Calculated properties

Task: estimate the optB88-vdW result for Si2CN4 (Aea2, orthorhombic) (-1.2% uniaxial strain parallel to [100]).
Answer: theoretical Eg (direct) 4.493 eV